DFT results

| Compound | Symmetry | System | Functional | Remark | Result |
|---|---|---|---|---|---|
| single cobalt adatom on suspended monolayer NbS₂ (1H polytype) without defects | - | - | RPBE on rev-vdW-DF2 geometries | not checked against measurements; assumes that the spin changes freely | out-of-plane migration barrier through the layer from the landing site 2.15 eV |
| hydroxylated α-cristobalite SiO₂(101) (single silanols, 4.9 OH/nm²) | - | O atom (in Cl2MoO; bonded to Mo) of the adsorbed product of the step O-MoOCl3* + H → O-MoOCl2* + HCl (earlier: MoOCl4 binds at O-H and loses Cl as HCl), at a coverage of 0.61/nm² | r2SCAN ΔSCF on r2SCAN+rVV10 geometries | not checked against measurements; the product may have lower forms | chemical shift ΔEb of the oxygen 1s binding energy relative to oxygen bonded to molybdenum in MoOCl₄ vapour -1.75 eV; initial-state component of the O 1s binding energy shift with respect to O bound to Mo in gaseous MoOCl₄ -1.34 eV; core-hole screening part of the O 1s CLS relative to O bonded to Mo in an isolated MoOCl₄ molecule -0.41 eV |
| CH₂CCH* dissociation into CH₂C* and CH* on the Al-terminated θ-CuAl₂(001) surface | - | - | r2SCAN+rVV10//rev-vdW-DF2 | the same calculation in rev-vdW-DF2 missed its lab check | forward barrier Ea,fwd, referenced to the adsorbed reactant 1.93 eV |
| Si(100)-(2×1), with one NH2 and one H on each dimer, and every NH2 on the same side of the row | - | band of the Si-N stretch of NH2 bonded to Hf and Si (one mode per cell) at the reacting site after the step N-H* + HfCl4 → N-HfCl3* + HCl, 1.2 nm² cell | rev-vdW-DF2 | not checked against measurements; the product may have lower forms | out-of-plane IR intensity per cell 9.1 km/mol |
| reaction WH(Cp)* → W(Cp)* + H* on W(110) | - | - | rev-vdW-DF2 | this method puts whole depositions too far uphill | ΔrE for separately adsorbed species 0.22 eV |
| gas-phase insertion reaction of SiF₂ with SiH₂Cl₂ giving SiHCl₂SiHF₂ | - | - | transition-state theory with Eckart tunneling on CCSD(T)//ωB97X-D3(BJ) | the same calculation in ωB97M-V missed its lab check on rates; may be far slower at low pressure | log₁₀ of the second-order rate constant (cm³ molecule⁻¹ s⁻¹) in the infinite-pressure limit at 100 °C -30.7; log₁₀ of the second-order rate constant (cm³ molecule⁻¹ s⁻¹) in the infinite-pressure limit at 200 °C -27.2; log₁₀ of the second-order rate constant (cm³ molecule⁻¹ s⁻¹) in the infinite-pressure limit at 300 °C -24.9; log₁₀ of the second-order rate constant (cm³ molecule⁻¹ s⁻¹) in the infinite-pressure limit at 400 °C -23.3 |
| bare Ru(0001) | - | reaction Hf(NMe2)4 → C8H23HfN4* + H* (by C-H scission; Hf(NMe2)4 = tetrakis(dimethylamido)hafnium) at a full inhibitor layer of chlorotrimethylsilane (bound by SiMe3Cl → SiC3H8Cl* + ½ H2; 1.9 per nm²), less one molecule per cell,, 1.57 nm² cell | r2SCAN+rVV10 | the inhibitors move aside, over an unknown barrier; the reference layer relaxed to a lower form | QTAIM charge of the reacting Ru atom at the transition state 0.06 e; QTAIM charge of the reacting C atom at the transition state 0.21 e; QTAIM charge of the reacting H atom at the transition state -0.03 e |
| pseudomorphic palladium on a single layer of WSe₂ | - | 3-monolayer film | r2SCAN+rVV10 | - | electron work function 4.53 eV; closest film–substrate contact to Se, first film layer 2.50 Å; QTAIM (Bader) charge per atom of the first layer -0.02 e; magnitude of the Hirshfeld spin moment per top-layer atom 0.08 μB; surface d-band center vs. EF, top layer -1.67 eV |
| Ge_Sn in free-standing monolayer SnO | - | - | DFT-HSE06 | the defect holds the carrier little better than the perfect sheet does; such values missed their lab check | charge-state transition level (0/1−) referenced to the VBM 3.70 eV; charge-state transition level (0/1−) under the CBM 0.29 eV; defect level ε(0/-1) with respect to the vacuum level -2.40 eV |
| GeO2 | P42/mnm | slip by [100] on (001), between atomic planes 1.44 Å apart | PBEsol on r2SCAN geometries | not checked against measurements | unstable stacking fault energy γ_usf with relaxation only normal to the slip plane 5035 mJ/m² |
| CHCHC/Ir(211) | - | - | optB88-vdW//rev-vdW-DF2 | the same calculation in rev-vdW-DF2 missed its lab check | formation energy relative to CH₄(g) and H₂(g) 2.25 eV |
| gas-to-solid reaction forming one Mo(s) from MoCl₄(g) and 2/3 B₂H₆(g), with 4/3 BCl₃(g) and 2 H₂(g) as by-products | - | - | rev-vdW-DF2 | this method missed its lab check, putting depositions too far uphill | electronic energy of reaction -1.39 eV; ΔG at 200 °C with each gas at 1 bar -2.38 eV; ΔG at 300 °C with each gas at 1 bar -2.54 eV; ΔG at 400 °C with each gas at 1 bar -2.70 eV |
| clean amorphous InGaZnO₄ surface | - | surface In atom (bonded to 4 O, and to O of the adsorbate; 1.1 Å below the adsorbate-free surface's top heavy atom) beside reacted acetic acid (split into C2H3O2 (on In and Zn) and H (on O)), at a coverage of 0.86/nm² | PBEsol ΔSCF on r2SCAN+rVV10 geometries | its lab check passed, but had no case like this; one small patch, and a learned potential made the glass; other products may be lower | In 3d5/2 core-level shift with respect to the substrate line 0.47 eV |
| antipolar orthorhombic (Pbca) ZrO₂ doped with 6.25 cat.% Ge | - | epitaxially strained to the (111) plane of the polar phase at -1% biaxial strain, in its own lowest-energy orientation, single Zr₃₀Ge₂O₆₄ SQS | DFT (LDA) | not checked against measurements | ΔE relative to the polar Pca2_1 film -2.3 meV per formula unit |
| polar orthorhombic (Pca2_1) Hf₀.₅Zr₀.₅O₂, Si on 3.12% of cation sites, uncompensated O vacancies on 1.56% of O sites | - | no applied stress, one quasirandom Zr₁₆Hf₁₅SiO₆₃ supercell, single-domain homogeneous reversal, Pbcm-mediated, O crossing from one side of the cation planes to the other | r2SCAN+rVV10 | - | average relative displacement of anions and cations on polarization reversal 0.718 Å; path-averaged effective charge of an anion -2.07 e |
| H interstitial near the Si(001) interface with HfO₂ | - | 7.9 Å into the Si from interface 2, the lower (001) face of Si against HfO2, bonded to 2 Si at charge +1, bonded to 1 Si at charge -1 | DFT-r2SCAN | one site in one model; a metastable level in HSE06; the same calculation in HSE06 missed its lab check | trap energy ET − EV for the 0/-1 transition, referenced to the Si valence band 0.57 eV |